Calculated properties

At the optB88-vdW level, YInSe2S (space group Cm) shows a CBM effective mass of 0.16 mₑ. According to rVV10, P<sub>Se</sub> in PtTaSe<sub>2</sub>Te<sub>2</sub> (space group No. 164) (1/8 substitution) has a substitution energy E<sub>sub</sub> of 0.35 eV. At the evGW0@r²SCAN level, Bi<sub>Si</sub> in CaIrO3-type magnesium metasilicate (x_Bi = 25%) shows a theoretical ε(lowest unoccupied) − ε(highest occupied) of 2.963 eV. At the r2SCAN meta-GGA level, neutral V<sub>Zr</sub> (site 3 of 4) in Zr<sub>7</sub>C<sub>2</sub>N<sub>5</sub> (space group No. 12) (cell size N<sub>atoms</sub> = 42) shows a density of electronic states g(E) within roughly 0.4 eV on either side of the Fermi level of 0.225 states/eV per atom. According to DFT-LDA, a (001)-oriented Sn<sub>2</sub>Ni<sub>8</sub>Sb surface (space group No. 71) (film thickness 16.4 Å) has a density of electronic states g(E) within roughly 0.2 eV on either side of the Fermi level of 0.765 states/eV per atom. At the r2SCAN meta-GGA level, Sn<sub>Al</sub> in Al<sub>2</sub>Pt<sub>3</sub>La (space group No. 191) (1/12 substitution) shows a lattice parameter a of 5.650 angstrom, a c-axis lattice parameter of 3.991 angstrom, a ⟨d⟩ from the doped site to its 6 NNs of 2.684 angstrom and a change in average atomic volume of 1.345 %. According to EAM (force field), Cu<sub>4</sub>Ti (space group No. 87) has a V/N of 12.9 Å³/atom. At the r²SCAN+D3(BJ)-ATM level, Si<sub>Ti</sub> in β-barium orthotitanate (1/4 substitution) (remark: doubtful: it includes the strain energy of another functional's geometry) shows a substitution energy E<sub>sub</sub> of 0.29 eV. At the r2SCAN meta-GGA level, Mn<sub>Hf</sub> in ordered Hf<sub>0.5</sub>Ti<sub>0.5</sub>Rh<sub>3</sub> (space group No. 123) (1/4 substitution) shows a lattice parameter a of 5.456 angstrom, a c-axis lattice parameter of 3.852 angstrom, a ⟨d⟩ from the doped site to its 12 NNs of 2.705 angstrom and a change in average atomic volume of -1.042 %. According to v2-sregTM, Ca<sub>Sc</sub> in CrScS<sub>3</sub> (space group No. 148) (1/6 substitution) has a theoretical largest gap near E<sub>F</sub> of 1.056 eV and a theoretical ε(lowest unoccupied) − ε(highest occupied) of 0.000 eV. According to optB88-vdW, a (001)-oriented Au<sub>6</sub>RuHf<sub>2</sub> surface (space group No. 12) (film thickness 12.4 Å) has a work function φ of 4.45 eV. According to r²SCAN+D4, Zn<sub>2</sub>Cd<sub>4</sub>S<sub>5</sub>Te (space group No. 1) has a theoretical largest gap near E<sub>F</sub> of 0.785 eV and a theoretical ε(lowest unoccupied) − ε(highest occupied) of 0.785 eV. At the DFT-LDA level, VRbBr<sub>3</sub> (space group No. 194) (remark: doubtful: the moment doesn't fit the electron count, so bands are partly filled on this k-mesh) shows a theoretical ε(lowest unoccupied) − ε(highest occupied) of 0.000 eV. According to PET-MAD-S 1.6 (machine-learned potential), Ge<sub>3</sub>SeTe<sub>2</sub> (space group No. 156) has an elastic stiffness c44 of 32.08 GPa, a Hill-averaged Poisson ratio of 0.207, a longitudinal wave velocity of the polycrystalline aggregate of 3.281 km/s, an aggregate shear-wave velocity V<sub>S</sub> of 1.994 km/s and a Debye temperature derived from elastic moduli of 220.2 K. At the r2SCAN meta-GGA level, a (100)-oriented Ag<sub>4</sub>Sr surface (space group No. 139) (film thickness 6.4 Å) shows an average nearest-neighbor distance of 2.814 angstrom, a vertical distance between the film's topmost and bottommost nuclei of 4.539 angstrom and a min. internuclear distance of 2.619 angstrom. At the RS-DDH level, B<sub>C</sub> in strontium carbonate (space group No. 40) (1/6 substitution) shows a theoretical largest gap near E<sub>F</sub> of 4.474 eV, a theoretical ε(lowest unoccupied) − ε(highest occupied) of 4.070 eV, a total spin magnetic moment of the cell of 1 μ_B and a largest single-site spin moment (m<sub>max</sub>) of 0.389 μ_B.